{"compound": "LuMoO4Br", "space_group": "P-1, #2", "system": "under uniaxial strain of -0.8% in the [001] direction", "method": "DFT-HSE06", "lattice parameter a [Å]": 5.968, "lattice parameter b [Å]": 6.578, "c-axis lattice parameter [Å]": 6.887, "crystallographic density D_x [g cm⁻³]": 5.692, "average nearest-neighbor distance [Å]": 1.976, "minimum distance from O to its nearest neighbors [Å]": 1.735}
{"compound": "CaCuRuGe2", "space_group": "I-4m2, #119", "method": "HISS", "lowest optical phonon frequency at Γ (imaginary shown as negative) [1/cm]": 139.1}
{"compound": "Cs3Rb2LiSb2", "space_group": "R-3m, #166", "method": "rev-vdW-DF2", "m_e* [m₀]": 0.15}
{"compound": "Be3Cd2Zn2Se7", "space_group": "R3m, #160", "method": "PET-OMAD-S (machine-learned potential)", "B_0 [GPa]": 62}
{"compound": "BaCd2S3", "space_group": "Immm", "method": "DFT-HSE06", "lowest optical phonon frequency at Γ (imaginary shown as negative) [1/cm]": -135.2}
{"compound": "MgCdHg2S4", "space_group": "I-42m, #121", "method": "HISS", "elastic Debye temperature θ_D [K]": 215.7}
{"compound": "Cu2CdSiS2Te2", "space_group": "C2", "system": "+2% uniaxial strain along [001]", "method": "AM05+U", "E(ε) − E(0) [meV per atom]": 1.322, "axial stress under uniaxial loading (tensile positive) [GPa]": 0.952}
{"compound": "In3Li", "space_group": "Pm-3m, #221", "method": "DFT-HSE06", "remark": "doubtful: it includes the strain energy of another functional's geometry", "formation enthalpy [eV per atom]": -0.18}
{"compound": "Pt2P3N", "space_group": "P21, #4", "system": "under uniaxial strain of -3% in the [010] direction", "method": "TASK", "calculated smallest valence-to-conduction band gap at the same k-point [eV]": 0.966}
{"compound": "ZrTiGe2O8", "space_group": "Immm, #71", "method": "DD-RSH-CAM+SOC", "calculated smallest valence-to-conduction band gap at the same k-point [eV]": 4.319}
{"compound": "Ti2NbZn", "space_group": "I4/mmm, #139", "method": "vdW-DF2", "formation enthalpy [eV per atom]": -0.04}
{"compound": "CaGe2O5", "space_group": "P-1, #2", "method": "DFT-PBEsol", "remark": "without LO-TO splitting", "highest-frequency Γ mode without LO–TO splitting [1/cm]": 840}